First-principles data

Q: What does HSE06 on r2SCAN geometries give for an O atom (bonded to 3 In and 1 Ga; 3.34 Å from the defect) at an O vacancy (charge +2; the missing O was bonded to 1 In, 2 Ga and 1 Zn; nearest metals Ga at 2.3 Å, In at 2.4 Å, Ga at 2.5 Å, Ga at 2.8 Å and Zn at 2.9 Å) in amorphous-phase InGaZnO4 (remark: such values missed their lab check; a learned potential made the glass)?
A: The quadrupole coupling C_Q of ¹⁷O is 2.48 MHz.